First-principles data

gas-phase reaction MoOCl₃ + HN(CH₃)₂ → MoO(N(CH₃)₂)Cl₂ + HCl
functional: transition-state theory with Eckart tunneling on PW6B95-D3(BJ)//ωB97X-D3(BJ)
remark: the same calculation in ωB97M-V missed its lab check on rates; the pair may be trapped as a complex
log10 of the rate constant in cm³ molecule⁻¹ s⁻¹ (100 °C, high-pressure limit): -18.1
log10 of the rate constant in cm³ molecule⁻¹ s⁻¹ (200 °C, high-pressure limit): -17.5
log10 of the rate constant in cm³ molecule⁻¹ s⁻¹ (300 °C, high-pressure limit): -17.0
log10 of the rate constant in cm³ molecule⁻¹ s⁻¹ (400 °C, high-pressure limit): -16.7

gas-phase reaction Ru(C2H5)Cp(CO)2 + Si(NH2)(OSiH3)3 → Ru(NH2)Cp(CO)2 + Si(OSiH3)3(CH2CH3), second reactant: a molecular model of an amino group on oxide; surface modeled: silicon oxynitride
functional: transition-state theory with Eckart tunneling on r2SCAN-D4//ωB97X-D3(BJ)
remark: not checked against measurements; part of the path wasn't followed, so the barrier may be higher
log10 of the rate constant in cm³ molecule⁻¹ s⁻¹ (100 °C, high-pressure limit): -54.2
log10 of the rate constant in cm³ molecule⁻¹ s⁻¹ (200 °C, high-pressure limit): -46.6
log10 of the rate constant in cm³ molecule⁻¹ s⁻¹ (300 °C, high-pressure limit): -41.6
log10 of the rate constant in cm³ molecule⁻¹ s⁻¹ (400 °C, high-pressure limit): -38.1